Simulation summary

Task: estimate the PBE+U result for the sodium cobalt fluoride Na2CoF5 in C2/c.
Answer: magnetic moment 0.00 μ_B/atom

Task: estimate the PBE+U result for orthorhombic MnCoNaO<sub>4</sub> in Pmmn.
Answer: magnetic moment 0.43 μ_B/atom

Q: What does rev-vdW-DF2 give for Ruddlesden–Popper Ru<sub>2</sub>Sr<sub>3</sub>O<sub>7</sub> in I4/mmm?
A: The magnetic moment is 0.32 μ_B/atom.

Experimentally, Co (P63/mmc) has a saturation moment per atom of 1.7 μB (0 K).
Task: estimate the DFT (PBE) result for hcp Co in P63/mmc.
Answer: magnetic moment 1.63 μ_B/atom

Task: estimate the DFT (LDA) result for rhombohedral MnCu<sub>4</sub> in R-3m (at 4.5 GPa).
Answer: magnetic moment 0.41 μ_B/atom

Task: estimate the DFT (PBEsol) result for wüstite (FeO).
Answer: magnetic moment 2.00 μ_B/atom

Task: estimate the DFT (r2SCAN) result for tetragonal AlMn<sub>2</sub>ScAs in I4mm (in the ferromagnetic phase).
Answer: magnetic moment 0.96 μ_B/atom

Q: What does DFT (PBE) give for Ta4Ni2C in Fd-3m?
A: The magnetic moment is 0.00 μ_B/atom.

Q: What does DFT (PBE) give for orthorhombic GaCo<sub>2</sub>La in Pnma?
A: The magnetic moment is 0.00 μ_B/atom.

Task: estimate the DFT (r2SCAN) result for rhombohedral CoMn<sub>3</sub>Si<sub>4</sub> in R3 (uniaxially strained by -3% along [0001]).
Answer: magnetic moment 0.82 μ_B/atom

Q: What does PBE+U give for monoclinic V<sub>2</sub>CuNaO<sub>6</sub> in C2/c?
A: The magnetic moment is 0.00 μ_B/atom.

Q: What does PBE+U give for rhombohedral Ni<sub>2</sub>Ca<sub>3</sub>O<sub>6</sub> in R-3c?
A: The magnetic moment is 0.18 μ_B/atom.